Calculated properties

Calculations on the Σ3 (112)[1-10] symmetric tilt grain boundary in fcc Ag with r²SCAN (remark: a lower structure may exist) yield a min. Ag-Ag interatomic distance, d_min of 2.78 Å.